Ti2CuSi2 [C2/m, No. 12]
functional: DFT-r2SCAN
reflectivity at 450 nm: 46 %
reflectivity at 550 nm: 48 %
reflectivity at 633 nm: 50 %
reflectivity at 650 nm: 50 %

CaIrPdGa2 [P4/nmm]
functional: DFT-r2SCAN
reflectivity at 450 nm: 54 %
reflectivity at 550 nm: 60 %
reflectivity at 633 nm: 65 %
reflectivity at 650 nm: 65 %

BaMgIn3 [I4mm, No. 107]
functional: DFT-r2SCAN
reflectivity at 450 nm: 64 %
reflectivity at 550 nm: 60 %
reflectivity at 633 nm: 59 %
reflectivity at 650 nm: 60 %

Pt6Cu5B [Immm]
functional: DFT-r2SCAN
reflectivity at 450 nm: 58 %
reflectivity at 550 nm: 59 %
reflectivity at 633 nm: 60 %
reflectivity at 650 nm: 61 %

ZrNbPd [P4/nmm, No. 129]
functional: DFT-r2SCAN
reflectivity at 450 nm: 54 %
reflectivity at 550 nm: 55 %
reflectivity at 633 nm: 57 %
reflectivity at 650 nm: 57 %

LaSc2Ga3 [P4/mmm]
functional: DFT-r2SCAN
reflectivity at 450 nm: 56 %
reflectivity at 550 nm: 57 %
reflectivity at 633 nm: 61 %
reflectivity at 650 nm: 61 %

La4SiTeS2 [P2/m, No. 10]
functional: r²SCAN+rVV10
reflectivity at 450 nm: 27 %
reflectivity at 550 nm: 25 %
reflectivity at 633 nm: 28 %
reflectivity at 650 nm: 29 %

W4Ni2C [Fd-3m, No. 227]
functional: DFT-r2SCAN
reflectivity at 450 nm: 52 %
reflectivity at 550 nm: 56 %
reflectivity at 633 nm: 57 %
reflectivity at 650 nm: 57 %

Y7Ir2Se2 [Imm2]
functional: DFT-r2SCAN
reflectivity at 450 nm: 35 %
reflectivity at 550 nm: 39 %
reflectivity at 633 nm: 44 %
reflectivity at 650 nm: 44 %

FeCo2InC [P4/mmm, No. 123]
functional: DFT-r2SCAN
reflectivity at 450 nm: 37 %
reflectivity at 550 nm: 49 %
reflectivity at 633 nm: 50 %
reflectivity at 650 nm: 50 %

Y2Rh2Zn [C2/c]
functional: DFT-r2SCAN
reflectivity at 450 nm: 51 %
reflectivity at 550 nm: 50 %
reflectivity at 633 nm: 51 %
reflectivity at 650 nm: 51 %

LaCu2As2 [P4/nmm, No. 129]
functional: DFT-r2SCAN
reflectivity at 450 nm: 54 %
reflectivity at 550 nm: 51 %
reflectivity at 633 nm: 50 %
reflectivity at 650 nm: 50 %